Simulation summary

LaSiBO5 (P31), O vacancy, 3a site at (-0.05, 0.95, 0.45) | r2SCAN with HSE06 band edges (remark: further charges may be stable) | transition level (2+/0) above E_v: 3.90 eV | transition level (2+/0) below E_c: 3.28 eV
SrY2O4 (Fd-3m), O vacancy, in the growth that favours it most | r2SCAN with HSE06 band edges (remark: further charges may be stable) | formation energy for E_F in the middle of the band gap: -0.53 eV
La2O3 (P-3m1), Al migration by the interstitial mechanism, hexagonal, charge +3 | HSE06 (remark: The lowest form distorts the whole of the smaller supercell, so paths through it had only the larger one's lighter search; The lowest form's or the saddle's largest moves, in the smaller cell and then in HSE06, add up to over 0.8 Å, so HSE06's value is less sure) | migration energy in the (0 0 1) plane: 1.37 eV
Mg3ZnO4 (P4/mmm) | r2SCAN | Mg–O nearest-neighbor distance: 2.09 angstrom | Zn–O nearest-neighbor distance: 2.11 angstrom
As2Se3 (C2/m), P on Se's site, site 4i at 0.27 0 0.33, in the growth that favours it most | r2SCAN+rVV10 with HSE06 band edges | formation energy for E_F in the middle of the band gap: 0.62 eV
Pb0.125Ge0.875Se (Pnma), statistically disordered mixed crystal | r2SCAN+rVV10 | average volume per atom: 24.4 Å3/atom
(110)-oriented A15 Mo3Ga surface (Pm-3n), top layer a half layer of Ga, then Mo | r2SCAN | work function Φ: 4.60 eV
TiTaO4 (Cmmm) | r2SCAN | average volume per atom: 11.2 Å3/atom
monoclinic lanthanum oxyorthosilicate, Si vacancy | r2SCAN with HSE06 band edges (remark: further charges may be stable) | triple acceptor level (2-/3-) above E_v: 2.66 eV | triple acceptor level (2-/3-) below E_c: 3.57 eV | transition level (3-/4-) above E_v: 2.67 eV | transition level (3-/4-) below E_c: 3.56 eV
(1-11)-oriented Cs2Al2O(PO4)2 surface (P-1), top layer O, then O and AlO | r2SCAN | surface energy σ: 0.43 J/m^2
BaCo0.5Cr0.5P2O7 (P-1), statistically disordered mixed crystal | r2SCAN+U | formation energy: -2.69 eV/atom
niobium trisulfide-I (P-1), neutral S vacancy, 2i site at (0.02, 0.62, 0.81), S-rich conditions | r2SCAN+rVV10 | formation energy: 0.85 eV
wolframite-type InVO4 (P2/c), interstitial O | r2SCAN with HSE06 band edges | spectral width of the emission at T = 300 K (e⁻ capture, initial q = +1): 0.61 eV
1T-vanadium diselenide (P-3m1), dilute limit of Si doping | r2SCAN+rVV10 (remark: it replaces V; with a chemical potential of -2.55 eV for the replaced atom) | solution energy referenced to the solute's elemental chemical potential: -1.13 eV
RbBSe3 (P21/c), F on Se's site, site 4e at 0.04 0.69 0.86 | r2SCAN+rVV10 with HSE06 band edges | number of unpaired electrons in the +1 charge state: 0.00 | number of unpaired electrons in the 0 charge state: 1 | number of unpaired electrons in the -1 charge state: 0.00
Dy2O2(SO4) (dysprosium oxysulfate) (C2/c), (310) slab, top layer O, then 4 O, from the bulk band edges | r2SCAN (remark: 4f levels left out) | conduction band minimum below the vacuum level: 1.35 eV
HgCd3Se4 (P-43m), La substituting for Hg, at the defect's most favorable μ limit | r2SCAN+rVV10 with HSE06 band edges (remark: further charges may be stable) | formation energy for E_F in the middle of the band gap: 1.05 eV
pyrite-type platinum pernitride, Pt vacancy | r2SCAN with HSE06 band edges (remark: further charges may be stable) | number of unpaired electrons in the +2 charge state: 0.00 | number of unpaired electrons in the +1 charge state: 1 | number of unpaired electrons in the -1 charge state: 3 | number of unpaired electrons in the -2 charge state: 2 | number of unpaired electrons in the -3 charge state: 1 | number of unpaired electrons in the -4 charge state: 0.00
Au (gold), V_Au-mediated Ag_Au diffusion | r2SCAN | energy barrier for three-dimensional migration: 0.54 eV | maximum saddle-point energy of jumps in which the solute moves: 0.54 eV | activation energy of diffusion: 1.01 eV | single-vacancy formation energy: 0.46 eV | vacancy–solute binding energy (positive values indicate attraction): -0.01 eV [observed: Au (Fm-3m): activation energy of diffusion 1.7432 eV (for Ag)]
V2O5 (Cc), V vacancy, site 4a at 0 0.13 0, in the growth that favours it most | r2SCAN with HSE06 band edges | defect formation energy at the valence band maximum (q = -4): 15.08 eV | defect formation energy at the valence band maximum (q = -5): 16.98 eV
Ag2W2O7 (P-1), (100) surface, ending in O over O and O, from the bulk band edges | HSE06 | IP: 7.35 eV
(110)-oriented ScTa4C4 surface (I4/m), top layer Sc, then TaC and, on the other side, top layer TaC, then C | r2SCAN | mean surface energy γ: 2.50 J/m^2 | average tensile surface stress (τ_11 + τ_22)/2: 2.7 N/m
(100)-oriented Mo9O26 surface (P2/c), top layer O, then Mo | r2SCAN | work function Φ: 6.61 eV
brannerite-type magnesium metavanadate | r2SCAN | theoretical band gap: 3.00 eV
HfZrO4 (HZO) (Pc), pair made of F substituting for O and Ga substituting for Hf, ordered alloy structure | HSE06 | donor level (+/0) above E_v: 0.64 eV | donor level (+/0) below E_c: 4.94 eV
(11-20)-oriented Li2Pt surface (P6/mmm), top layer a half layer of Li2Pt, then Li2Pt | r2SCAN | surface energy σ: 0.89 J/m^2
Ba5SnTe6 (C2/m), Ba vacancy, 2a site at (0, 0, 0) | HSE06 | transition level (4+/2+) above E_v: 0.48 eV | transition level (4+/2+) below E_c: 1.81 eV | transition level (2+/2-) above E_v: 0.56 eV | transition level (2+/2-) below E_c: 1.73 eV
monoclinic HfO2 (P21/c), Ca on Hf's site next to a vacancy of O | PBE0 | E_b for (Ca_Hf-V_O)^{0} formed from Ca_Hf^{2-} + V_O^{2+} (energy cost of separating the pair): 1.70 eV | E_b for (Ca_Hf-V_O)^{-} formed from Ca_Hf^{2-} + V_O^{+} (energy cost of separating the pair): 1.03 eV | E_b for (Ca_Hf-V_O)^{2-} formed from Ca_Hf^{2-} + V_O^{0} (energy cost of separating the pair): 0.11 eV
(101)-oriented Mg7Zr surface (I4/mmm), top layer a half layer of Mg, then Mg, Mg, Mg and Zr | r2SCAN | outward relaxation of surface Mg atoms relative to the slab center: -0.22 angstrom
monoclinic indium monoselenide, Br substituting for Se | r2SCAN+rVV10 with HSE06 band edges | donor level (+/0) below E_c: 0.02 eV
cubic barium stannate (Pm-3m), K substituting for Ba | DD-RSH-CAM (remark: further charges may be stable) | spectral width of the emission at T = 300 K (e⁻ capture, initial q = 0): 0.66 eV
Y5ScN6 (C2/m), Zr on Sc's site, in the growth that favours it most | r2SCAN with HSE06 band edges (remark: Its formation energy is below zero at every Fermi level, so either the crystal takes up this defect in bulk, or a competing phase that would limit it isn't listed) | formation energy for E_F in the middle of the band gap: -1.22 eV